diamond cubic silicon in Fd-3m, no. 227, Bi–Zn complex (Bi_Si–Zn_Si), charge 0, spin 1/2, about Cs symmetry, nucleus: Zn with 3 Si at 2.33 to 2.44 Å and 1 Bi at 2.66 Å, part of the defect, 2.44 Å from the atom with the most spin by HSE (remark: probably depends on the cell's size; the isotropic part lacks core polarization) -> a_iso(⁶⁷Zn) -21.6 MHz, Zn-67 anisotropic HFCC A_dip (A∥ = A_iso + 2A_dip) 10.5 MHz
monoclinic hafnium oxide, Sn–Sn complex (Sn_Hf–Sn_Hf), charge -1, spin 1/2, about C1 symmetry, nucleus: Sn with 6 O at 2.03 to 2.21 Å, part of the defect, 4.0 Å from the atom with the most spin by r2SCAN on HSE06 geometries (remark: this charge is never the stable one; the isotropic part lacks core polarization) -> isotropic ¹¹⁹Sn hyperfine coupling constant A_iso -966 MHz, anisotropic ¹¹⁹Sn hyperfine coupling constant b (A∥ = a + 2b) -7.08 MHz
elementary step CH3CH2OH* ⟶ CH3CH2O* + H* on a Ru(0001) surface precovered with hexafluoroacetylacetonate at 1.3 nm⁻², 1.59 nm² cell, hfac: hexafluoroacetylacetonate by harmonic transition-state theory on r2SCAN+rVV10//rev-vdW-DF2 (remark: the same calculation in rev-vdW-DF2 missed its lab check on clean surfaces' barriers; the barrier may be too high, as the path starts above the reactants' lowest state; any barrier to entering the layer is left out) -> log10 of the unblocked reaction probability per gas-surface encounter at 300 °C (no blocking by the layer) -0.2
single Hf adatom at a close-packed step on vicinal V(110) by transition-state theory on PBEsol (remark: the same calculation in r2SCAN+rVV10 missed its lab check on barriers) -> rate constant k(25 °C) per path for hops along the step's lower edge 4.4e+08 s⁻¹, rate constant k(100 °C) per path for hops along the step's lower edge 2.3e+09 s⁻¹, rate constant k(250 °C) per path for hops along the step's lower edge 1.5e+10 s⁻¹, rate constant k(400 °C) per path for hops along the step's lower edge 4.3e+10 s⁻¹
InGaZnO4 quenched into the amorphous state at 270 K ps⁻¹, O atom (neighbours Ga at 1.90 Å (which has 5 O), Ga at 2.00 Å (5 O), In at 2.16 Å (4 O); 3.54 Å from the defect) at an O vacancy with one H 3.7 Å away (charge 0; as H on metal; the missing O was bonded to 2 In and 1 Ga; the metals nearest to the vacant site are In at 2.0 Å, Zn at 2.2 Å, Zn at 2.6 Å, Zn at 2.7 Å and Ga at 2.9 Å) by LAK on r2SCAN geometries (remark: not checked against measurements; a learned potential made the glass; it may ionize in a larger cell) -> ¹⁷O Fermi contact term -68.4 MHz, smallest-magnitude principal component of the oxygen-17 hyperfine interaction -57.9 MHz, intermediate-magnitude principal component of the oxygen-17 hyperfine interaction -58.0 MHz, principal value of A(¹⁷O) with the largest magnitude -89.3 MHz
purple plague in Fm-3m, no. 225, Cl interstitial, having pushed one Au off its site by r²SCAN -> Δr(Cl, nearest ideal Au site) 0.84 Å
wurtzite gallium nitride in P63mc, no. 186, As–Mn complex (As_N–Mn_Ga), charge 0, spin 2, about C3v symmetry, nucleus: As with 3 Ga at 2.30 Å and 1 Mn at 2.31 Å, part of the defect, 2.31 Å from the atom with the most spin by DD-PBE0 on HSE06 geometries -> ⁷⁵As NQCC 105 MHz, N↑ − N↓ in the atom's Voronoi cell -0.170 electrons
α-cristobalite SiO2(101) surface with 4.9 single silanol groups per nm², band of the antisymmetric Ru-C stretch of CH bonded to two C and Ru (one mode per cell) at the reacting site before the step O-Ru(EtCp)* + N2H4 → O-Ru(NHNH2)* + EtCpH (earlier: Ru(EtCp)(dmpd) binds at O-H and loses dmpd as Hdmpd; dmpd = 2,4-dimethylpentadienyl), 1.6 nm² cell by r2SCAN+rVV10 -> mean length of the bonds involved in the stretch 2.087 Å, k_∥ (Cartesian, interatomic, along the bond) 9.8 eV/Å²
4H-silicon carbide, F–vacancy complex (F_C–V_C), on the quasi-cubic site of C and the quasi-cubic site of C, net spin 0 μB at charge +1 and 1 μB at charge 0, in a metastable form at charge +1 by DD-r2SCAN -> E(+1/0) - E_VBM 2.10 eV, E_CBM - E(+1/0) 1.40 eV
θ-alumina, F–N complex (F_O–N_O), charge -1, spin 1/2, on the O site with 3 Al at a mean 1.83 Å and the O site with 4 Al at a mean 1.93 Å, about C1 symmetry, nucleus: Al with 3 O at 1.77 to 1.80 Å and 1 F at 1.82 Å, with the most spin by PBEsol on HSE06 geometries (remark: this charge is never the stable one; the isotropic part lacks core polarization) -> isotropic hyperfine parameter a for ²⁷Al 428 MHz, ²⁷Al dipolar hyperfine coupling b (A_∥ = a_iso + 2b) 18.0 MHz
the reaction IrCl* → Ir* + Cl* on Ir(111) precovered with 3.9 N per nm², 1.03 nm² cell by harmonic transition-state theory on rev-vdW-DF2 (remark: this method missed its lab check on clean surfaces' barriers) -> log10(k_1/s⁻¹), forward step, T = 200 °C -2.0, log10(k_1/s⁻¹), forward step, T = 300 °C 0.5, log10(k_1/s⁻¹), forward step, T = 400 °C 2.3, 300 °C reverse rate constant per site at unit coverages, log10(k/s⁻¹) 9.8
tetragonal rutile tin dioxide, In–Nb complex (In_Sn–Nb_Sn), charge +1, spin 1/2, about Cs symmetry, nucleus: Sn with 6 O at 2.01 to 2.18 Å, 2.18 Å from the atom with the most spin by DD-PBE0 on HSE06 geometries -> N↑ − N↓ in the atom's Voronoi cell -0.006 electrons
clean (110) surface of InAs, reaction Be (adatom) + In (top layer) → Be (top layer) + In (adatom) (incorporation of an adatom), 1.57 nm² cell by r2SCAN+rVV10 -> Bader atomic charge of the Be adatom 1.39 e, Bader atomic charge of Be in the outermost layer 1.58 e
the reaction H2* → 2 H* on Rh(111) precovered with 2.5 (MeCp) per nm², 1.57 nm² cell by RPBE//rev-vdW-DF2 (remark: no saddle, as the path falls straight to the products) -> highest energy on the proposed pathway, referenced to products adsorbed on separate slabs 0.85 eV
nitrided SiO2/4H-SiC (polar faces), Si atom (bonded to 1 H at 1.74 Å and 4 C at 1.90 to 1.98 Å; bonded to the added H; 3.2 Å into the 4H-SiC from the interface at the Si face (0001) of 4H-SiC) at interstitial H (charge -1; 2.5 Å into the 4H-SiC from the interface at the Si face (0001) of 4H-SiC) in a stack by r2SCAN ΔSCF on HSE06 geometries (remark: atoms' shifts narrowly missed their lab check; one small model of the interface; the frozen core made Si's shifts 12% too large in test molecules) -> shift in the silicon 2p core-electron binding energy from its mean inside the pristine 4H-SiC -0.46 eV
Be interstitial in hydrogenated amorphous silicon nitride (a-SiN:H, 20 at.% H), Fermi level at mid-gap by HSE06 on r2SCAN geometries (remark: not checked against measurements; the glass is a bond-switching model; no lower charge was tried; the guest binds to a flaw of the glass in some cells) -> most stable charge state 0.00 e
uncoated AlN(10-10) substrate, ordered monolayer of the thiol C6H6S (R-SH → RS* + H*, R = phenyl, H* on a surface anion), 4.32 molecules per nm², 2 per cell by optB88-vdW on rev-vdW-DF2 geometries (remark: not checked against measurements) -> reaction energy per molecule relative to the uncoated surface and gas-phase molecules (negative = favorable) -3.38 eV
amorphous oxide with a metal composition of In:Ga:Zn = 3:2:1, O atom (bonded to 3 In and 1 Ga; 3.06 Å from the defect) at an O vacancy holding one H (charge +1; as H on metal; the missing O was bonded to 1 In, 1 Ga and 2 Zn; nearest metals In at 2.0 Å, Zn at 2.1 Å, Zn at 2.3 Å, Ga at 2.5 Å and In at 3.6 Å) by HSE06 on r2SCAN geometries (remark: such values missed their lab check; a learned potential made the glass; includes a lasting rearrangement of the glass) -> C_Q(¹⁷O) 3.11 MHz
P-site-doped GaP (F-43m) with 7.7×10²⁰ C atoms per cm³ (3.12% of that sublattice), periodic array of neutral dopants, at the undoped r2SCAN lattice, no spin-orbit coupling by HSE06 on r2SCAN geometries (remark: this method missed its lab check) -> optical effective mass m*_opt (undoped host, rigid bands, same hole concentration) 0.451 m0, unscreened ħω_p (undoped host, rigid bands, same hole concentration) 1.54 eV
amorphous In-Ga oxide (In:Ga = 1:1), O atom (bonded to 2 In and 1 Ga at 1.90 to 2.05 Å), defect-free, quenched sample 7 by HSE06 on r2SCAN geometries (remark: such values missed their lab check; a learned potential made the glass) -> C_Q(¹⁷O) 2.20 MHz
T-phase (P42/nmc) ZrO2 (112) film with 8 layers of metal ions and vacuum on both sides, indexed on a 3.6 × 3.6 × 5.2 Å cell, with 3 HF taken up on each face per 37 Å² cell by one-shot HSE06 on r2SCAN+rVV10 orbitals and geometries (remark: not checked against measurements; the bare film is only metastable; it may have no barrier to the lower form; only metastable) -> adsorption energy per HF relative to the bare film (negative if favorable) -1.928 eV
added carbon atom in amorphous TaC, in one cell, at the most stable site, with nearby atoms Ta 2.04, Ta 2.11, Ta 2.23, Ta 2.25, Ta 2.28 Å away, without zero-point energy by PBEsol on rescaled r2SCAN geometries (remark: not checked against measurements; a learned potential made the glass) -> dissolution energy at the most stable site, per atom, with diamond as reference -0.05 eV
the gas-phase ion-pair formation e⁻ + V(NtBu)H3 → VH3⁻ + NtBu⁺ (rearranged) + e⁻ by CCSD(T)//ωB97X-D3(BJ) (remark: not checked against measurements; some of this molecule's thresholds have a large triples correction) -> thermochemical threshold at 0 K 9.64 eV
Si on Ga's site with added H near the interface of Al2O3 on GaN(0001), 0.9 Å into the GaN from interface 1, the Ga face, (0001), of GaN against Al2O3 by HSE (remark: one site in one model; the passivant doesn't stay bonded at the defect; not checked against measurements) -> passivation energy ΔE_pass w.r.t. molecular H2 at E_F − E_VBM = E_g/2 in GaN (< 0 if exothermic) -0.05 eV
Ti(CH3)Cl3/C54-TiSi2(111) (Si termination, CH3 precoverage 8.8 nm⁻²), 1.36 nm² cell by optB88-vdW//rev-vdW-DF2 (remark: the same calculation in rev-vdW-DF2 missed its lab check on clean surfaces; the surface itself rearranges; an adsorbed state may be short-lived; it may split as it lands; may include a further rebuilding of the surface) -> E_ads (negative if bound) -0.58 eV
second TS in the Si-O bond-breaking reaction of the SiO2 model cluster Si(OSiH3)3-OH with NH2O⁻(aq), 3 further explicit waters, etchant at 1 mol/L, associative path; at this point: Si-O breaks by B3LYP-D4/C-PCM -> distance between the central Si and the leaving O 2.494 Å, magnitude of the unstable-mode frequency 134 cm-1
zinc-blende AlAs in F-43m, C on As's site next to a vacancy of As, charge +2, Cs symmetry, local vibrational mode: the 2nd highest of 8 by r²SCAN (remark: the structure may be metastable in r2SCAN) -> fraction of the mode's kinetic energy localized on the defect's C atom 0.83, fraction of the mode's kinetic energy on an Al atom 2.03 Å from the defect's C (larger fraction of 2 such atoms) 0.08, fractional contribution to the mode's kinetic energy from the smaller contributor of 2 aluminum atoms 2.03 Å from the defect's carbon 0.08, angular deviation from ⟨110⟩ of the motion of the carbon atom in the defect 0 °
nitrogen on the oxygen site with added hydrogen near the interface of a-Al2O3 on a-InGaZnO4, 6.6 Å into the amorphous InGaZnO4 from interface 2 by HSE (remark: one site in one model; includes a wider rearrangement of the stack; the passivant doesn't stay bonded at the defect; not checked against measurements) -> detachment energy of hydrogen as a free atom when the Fermi level lies at the conduction band edge of amorphous InGaZnO4 3.29 eV
amorphous indium zinc oxide with an atomic In:Zn ratio of 1:1, Zn atom (bonded to 4 O; 3.10 Å from the defect) at interstitial H (charge +1; as a hydroxyl; nearest metals In at 2.6 Å, In at 2.6 Å, In at 2.8 Å, Zn at 2.9 Å and Zn at 3.1 Å) by HSE06 on r2SCAN geometries (remark: such values missed their lab check; a learned potential made the glass) -> zinc-67 quadrupolar coupling C_Q -30.0 MHz
amorphous In-Ga-Zn oxide (In:Ga:Zn = 5:1:3), In atom (bonded to 6 O at 2.10 to 2.47 Å), defect-free, quenched sample 6 by r²SCAN (remark: such values missed their lab check, which had only other elements; a learned potential made the glass) -> ¹¹⁵In NMR quadrupolar coupling parameter C_Q 215 MHz, asymmetry η_Q of the quadrupole coupling tensor 0.66
gallium arsenide in F-43m, no. 216, As-core undissociated 60° dislocation with Zn on the Ga site,, Burgers vector 1/2⟨110⟩, line along ⟨110⟩, glide plane (111), core structure: glide set, with a 5/7 ring and a single period, one defect per 16.0 Å of line by HSE06 on r2SCAN geometries (remark: not checked against measurements) -> equilibrium charge state q at the dislocation core for E_F = E_VBM + E_g/2 -1 e, equilibrium charge state q in the bulk for E_F = E_VBM + E_g/2 -1 e
B on Si's site with added H near the interface of HfO2 on Si(001), 3.1 Å into the Si from interface 1, the upper (001) face of Si against HfO2 by HSE (remark: one site in one model; shallow levels aren't counted; the passivant doesn't stay bonded at the defect; its depth differs with its charge) -> charge state stable for all Fermi levels in the Si band gap 0.00 e